First-principles data

CsNb5W4Si18N36 (P-6) by r²SCAN -> average volume per atom 13.6 Å^3/atom
B2O3 (Pbcn), ion: Cu, by: interstitial, directions: 1 by a search for hops corrected in HSE06 (with a learned potential, which alone relaxed some or all structures) -> HSE06 diffusion barrier for interstitial copper along the most favourable path 0.52 eV
TaNbS (P4/mmm) by r²SCAN -> G-modulus 51 GPa, tensile modulus 122 GPa
NiPtPb3 (Pnma) by r²SCAN -> E_f -0.07 eV/atom
CaTeO4 (P2/c) by r²SCAN -> G-modulus 52 GPa, tensile modulus 134 GPa
MgBeSe2 (Pna21) by HSE -> theoretical smallest direct band-gap energy E_g,dir 4.17 eV, theoretical E_gap with SO coupling 4.04 eV
AgNi2O4 (P2/m) by r²SCAN (remark: the magnetic order is undecided) -> net spin moment 0.14 μB/atom
Cs2BaZn4Ga4Sb8O32 (P-4) by HSE -> theoretical smallest direct band-gap energy E_g,dir 3.53 eV
Cs2TeI6 (Fm-3m), (331) surface by r²SCAN (remark: perhaps lowered by a distortion) -> γ_surf 0.08 J m⁻²
LiRh4In5 (C2/m), (110) surface by r2SCAN+rVV10 -> work function 3.97 eV
Ga16As15I (P3m1), (11-20) surface by r²SCAN -> γ_surf 0.50 J m⁻²
Zn2GeSiP4(110) surface (I-4) by r2SCAN+rVV10 -> γ_surf 1.09 J m⁻²
ZnSiP2(100) surface (Pca21) by r²SCAN -> γ_surf 1.09 J m⁻²
K3Na3LiAl3Ge2O12 (P1) by derived from HSE06, and from the study of self-trapping (r2SCAN, with the carrier's self-interaction removed), with any spin-orbit correction -> theoretical energy gap, corrected for any spin-orbit coupling, minus the depth of the self-trapped hole (STH) state measured from the VBM 1.70 eV
Ge5TeSe4 (C2/m) by r²SCAN -> bulk modulus K 52 GPa
LaSn (Cmcm) by r²SCAN -> bulk modulus K 59 GPa
BaLaBiBeS5(011) surface (P212121) by r2SCAN+rVV10 -> IP 4.74 eV
Co2WN3 (Imm2) by r²SCAN -> bulk modulus K 152 GPa
Mn4FeCo3(014) surface (Immm) by r²SCAN -> γ_surf 2.30 J m⁻²
GdAl23TiSi5O48 (Pm) by r²SCAN -> E_f -3.20 eV/atom
PdXe35(0001) surface (P-6m2) by r2SCAN+rVV10 (remark: perhaps lowered by a distortion) -> γ_surf 0.03 J m⁻²
Ti2BiO (Cmmm) by r²SCAN -> G-modulus 19 GPa, tensile modulus 52 GPa
Ca2SnTe3 (P-3m1) by HSE06 with spin-orbit coupling -> theoretical electronic band gap 1.56 eV
Ru2ZnSn (Fm-3m) by r2SCAN+rVV10 -> G-modulus 92 GPa, tensile modulus 240 GPa